## Nb8Ge [Fmmm], (110) surface, 8.3 Å film
PET-OMat-S (machine-learned potential) results
surface energy per unit area: 2.03 J/m^2

## WVO4 [Pmn21], (100) surface, 7.0 Å film
r2SCAN meta-GGA results
mean distance to the closest neighbouring atom: 1.833 Å
slab thickness between the outermost nuclei: 7.446 Å
minimum nearest-neighbour distance: 1.722 Å

## AgAu₄Pt [Cmc2₁], (110) slab, 8.4 Å film
r2SCAN meta-GGA results
surface energy per unit area: 1.13 J/m^2

## In₄CuIr [Fmmm], neutral In on the Ir site, 24-atom cell
r²SCAN+SOC results
DOS within ~0.4 eV of EF: 0.429 states/eV per atom